Formula  Symmetry  System  Method  Remark  Result
cubic Al1 Ru1  Pm3̄m  unsupported (110) film with a thickness of 0.42 nm, made, thickness of 2 atomic planes  PBEsol on rescaled r2SCAN geometries  not checked against measurements  energy ΔE above the bulk crystalline phase (T = 0 K) 1.007 eV/atom; excess energy per unit nominal surface area at 0 K 2.58 J/m²
PtF₆ + Si₂H₆ → PtHF₅ + SiH₃SiH₂F (gas-phase ligand exchange)  -  -  ωB97X-D3(BJ)  a species has a lower, rearranged form  entropy change of the reaction at 298 K and 1 bar 56.9 J/(mol K); ΔZPE of reaction 0.3 kJ mol⁻¹
the aqueous equilibrium [Co(C2HO4)(H2O)5]⁺ ⇌ [Co(C2O4)(H2O)4] + H2O + H⁺  -  ligand, in any protonation state: oxalate  ωB97M-V/SMD//B3LYP-D4 with no outer waters and a literature proton hydration energy  this method missed its lab check; the method's mean absolute error on like measurements is 4.1 log units  ionisation constant pKa at 25 °C -4.1; ΔG°_rxn(25 °C) -23.2 kJ mol⁻¹
isolated Al⁰–Ca⁰ atom pair  -  lowest-lying state found, measured from the free-atom dissociation limit  scalar-relativistic r2SCAN  not checked against measurements  two-body interaction energy at 0.15 Å separation 9319.2 eV; two-body interaction energy at 0.2 Å separation 5355.9 eV; two-body interaction energy at 0.25 Å separation 3367.3 eV; two-body interaction energy at 0.3 Å separation 2289.6 eV; two-body interaction energy at 0.35 Å separation 1652.5 eV; two-body interaction energy at 0.4 Å separation 1183.3 eV
SiO₂/GaN structure with polar interfaces  -  Ga atom (bonded to 3 O at 1.78 to 1.92 Å and 1 N at 1.97 Å; 2.5 Å from the defect's centre; 1.2 Å into the amorphous SiO2 from the interface at the N face (000-1) of GaN) at interstitial H (charge +1; 3.6 Å into the amorphous SiO2 from the interface at the N face (000-1) of GaN) in a stack  HSE06 ΔSCF  atoms' shifts narrowly missed their lab check; one small model of the interface; includes this model's interface dipole  Ga 2p BE shift (reference: mean line position inside defect-free GaN) 1.10 eV
dissociative electron ionisation of isolated W(O)H₂ to WH₂⁺ + O + 2e⁻ (cation rearranged)  -  -  CCSD(T)//ωB97X-D3(BJ)  not checked against measurements; a large triples correction  thermochemical onset at 0 K 15.86 eV
CuAl2  I4/mcm  N migration by the interstitial mechanism  r2SCAN meta-GGA  not checked against measurements  diffusion barrier along [001] without ZPE correction 1.78 eV; migration energy E_m along [001] including zero-point energy 1.75 eV
quartz (SiO₂)  P3₂21  complex of a magnesium-on-silicon substitution and an oxygen vacancy, charge 0, atom: O with 3 Si at 1.77 to 1.82 Å, 1.8 Å from the defect  r2SCAN meta-GGA  -  O Bader charge q (ground state) -1.66 e; change in O Bader charge relative to the perfect crystal -0.04 e
Ir replacing Al at an asymmetric grain boundary of CsCl-type IrAl (Σ = 75, boundary planes (3 4̄ 0) and (2 1̄1 10), misorientation angle 52.2°)  -  areal antisite concentration of 2.98 nm⁻², lowest-energy geometry obtained  r2SCAN + Landauer transport  this method missed its lab check on pure metals' clean boundaries; includes any change in the boundary's own structure; may not be converged  impurity-induced excess boundary resistance (resistance × area) -1.21 fΩ m²
gas-phase reaction WO2Br2 + H2 → WO2HBr + HBr  -  -  CCSD(T)//PBE0-D3(BJ)  not checked against measurements  heat of reaction at 298 K (ΔH, negative if exothermic) 123.3 kJ mol⁻¹
gas-phase dissociative ionization e⁻ + SeCl(NHMe) → Se(NHMe) + Cl⁺ + 2 e⁻  -  -  CCSD(T)//ωB97X-D3(BJ)  not checked against measurements  thermochemical onset at 0 K 15.46 eV
the aqueous equilibrium [CdCl3(H2O)3]⁻ ⇌ [CdCl3(OH)(H2O)]²⁻ + H2O + H⁺  -  -  ωB97M-V/SMD//B3LYP-D4 with 12 explicit outer waters  this method missed its lab check; the method's mean absolute error on like measurements is 1.6 log units  ionisation constant pKa at 25 °C 10.9; ΔG°_rxn(25 °C) 62.3 kJ mol⁻¹